Calculated properties

In1 Ni1 Pr1 (P-62m, No. 189)
functional: r2SCAN
unscreened plasma frequency: 3.27 eV
Fermi velocity v<sub>F</sub> (rms): 2.88 ×10⁵ m/s
product of resistivity and mean free path: 16.0 ×10⁻¹⁶ Ω m²
lowest Drude plasma frequency: 2.80 eV
maximum Drude plasma frequency: 4.06 eV
electrical resistivity times electron mean free path (ρ·λ) for transport along the best axis: 10.2 ×10⁻¹⁶ Ω m²

Bi2 Ca1 Pd5 (Immm, No. 71)
functional: r2SCAN
unscreened plasma frequency: 3.75 eV
Fermi velocity v<sub>F</sub> (rms): 4.83 ×10⁵ m/s
product of resistivity and mean free path: 18.6 ×10⁻¹⁶ Ω m²
lowest Drude plasma frequency: 3.05 eV
maximum Drude plasma frequency: 4.24 eV
electrical resistivity times electron mean free path (ρ·λ) for transport along the best axis: 15.4 ×10⁻¹⁶ Ω m²

Cu4 Y3 Zn2 (Amm2, No. 38)
functional: r2SCAN
unscreened plasma frequency: 4.10 eV
Fermi velocity v<sub>F</sub> (rms): 4.19 ×10⁵ m/s
product of resistivity and mean free path: 13.3 ×10⁻¹⁶ Ω m²
lowest Drude plasma frequency: 3.03 eV
maximum Drude plasma frequency: 5.54 eV
electrical resistivity times electron mean free path (ρ·λ) for transport along the best axis: 7.52 ×10⁻¹⁶ Ω m²

Au1 Ge1 La1 Zn2 (Imm2, No. 44)
functional: r2SCAN
unscreened plasma frequency: 4.93 eV
Fermi velocity v<sub>F</sub> (rms): 7.50 ×10⁵ m/s
product of resistivity and mean free path: 15.8 ×10⁻¹⁶ Ω m²
lowest Drude plasma frequency: 4.71 eV
maximum Drude plasma frequency: 5.29 eV
electrical resistivity times electron mean free path (ρ·λ) for transport along the best axis: 14.1 ×10⁻¹⁶ Ω m²

B2 Cr1 Ti1 (Amm2, No. 38)
functional: r2SCAN
unscreened plasma frequency: 2.34 eV
Fermi velocity v<sub>F</sub> (rms): 3.40 ×10⁵ m/s
product of resistivity and mean free path: 33.2 ×10⁻¹⁶ Ω m²
lowest Drude plasma frequency: 1.92 eV
maximum Drude plasma frequency: 2.57 eV
electrical resistivity times electron mean free path (ρ·λ) for transport along the best axis: 27.9 ×10⁻¹⁶ Ω m²

Cr1 S6 Sb2 (C2/m, No. 12)
functional: r2SCAN+rVV10
unscreened plasma frequency: 1.87 eV
Fermi velocity v<sub>F</sub> (rms): 3.47 ×10⁵ m/s
product of resistivity and mean free path: 51.7 ×10⁻¹⁶ Ω m²
lowest Drude plasma frequency: 0.38 eV
maximum Drude plasma frequency: 2.81 eV
electrical resistivity times electron mean free path (ρ·λ) for transport along the best axis: 24.0 ×10⁻¹⁶ Ω m²

Ba2Ag5In5 (Pmmm)
functional: r2SCAN
unscreened plasma frequency: 4.24 eV
Fermi velocity v<sub>F</sub> (rms): 6.29 ×10⁵ m/s
product of resistivity and mean free path: 19.1 ×10⁻¹⁶ Ω m²
lowest Drude plasma frequency: 3.39 eV
maximum Drude plasma frequency: 5.34 eV
electrical resistivity times electron mean free path (ρ·λ) for transport along the best axis: 13.7 ×10⁻¹⁶ Ω m²

Al4 Cr1 Fe1 (P4/mmm, No. 123)
functional: r2SCAN
unscreened plasma frequency: 1.97 eV
Fermi velocity v<sub>F</sub> (rms): 4.45 ×10⁵ m/s
product of resistivity and mean free path: 61.3 ×10⁻¹⁶ Ω m²
lowest Drude plasma frequency: 0.36 eV
maximum Drude plasma frequency: 2.40 eV
electrical resistivity times electron mean free path (ρ·λ) for transport along the best axis: 41.7 ×10⁻¹⁶ Ω m²